DFT results

amorphous Ga-Zn mixed oxide with a molar Ga-to-Zn ratio of 1:2, Zn atom (bonded to 4 O; to 5 O without the defect; 3.59 Å from the defect) at an O vacancy holding two H (charge 0; as two H on metals; the missing O was bonded to 1 Ga and 3 Zn; nearest metals Ga at 1.7 Å, Zn at 2.2 Å, Zn at 2.4 Å, Zn at 2.5 Å and Zn at 3.3 Å) by r2SCAN (remark: not checked against measurements; a learned potential made the glass; includes a lasting rearrangement of the glass; with the core hole its sign may differ) => Zn 1s BE shift (initial state only) vs. mean Zn BE of the defect-free film 0.26 eV, initial-state Zn 1s core-level binding energy shift relative to the same atom in the defect-free structure 0.28 eV